C on N's site with added H near the interface of Al2O3 on GaN(0001), 1.5 Å into the GaN from interface 1, the Ga face, (0001), of GaN against Al2O3 by DFT-r2SCAN (remark: one site in one model; includes a wider rearrangement of the stack; its depth differs with its charge; not checked against measurements) => H binding energy (positive if bound) relative to interstitial H 5.1 Å into GaN, Fermi level at the GaN VBM 0.88 eV